Calculations on PuCdCsTe3 (#63) with r²SCAN+rVV10 yield a c-axis hole effective mass of 0.33 m₀, a hole mass along the a-axis of 0.97 m₀ and a mh* (∥ b) of 1.9 m₀.